Calculated properties

formula  space group  system  method  calculated band gap [eV]  experiment
NbI$_{5}$  P-1, #2  geometry: r2SCAN-rVV10  CAM-B3LYP  3.74  NbI5 (phase not stated): band gap 1.0 eV
tetragonal TlS  I4/mcm, #140  -  PBE0  2.17  band gap 0.9 eV